DFT results

MnFe3Co2Ni2 [Fmmm, #69], -1% (001) biaxial strain by GGA-PBE => largest Ni–ligand distance in the first coordination shell 3.052 Å, strain perpendicular to the (001) plane 0.966 %
SnW2MoS8 [P3m1, #156], ε = -3% along [11-20], all other strain components zero by GFN1-xTB (tight binding) (remark: doubtful: it relaxed to a cell whose proportions differ from the given one's by over 8%) => strain energy 9.989 meV/atom, applied uniaxial stress (σ > 0 for tension) -6.532 GPa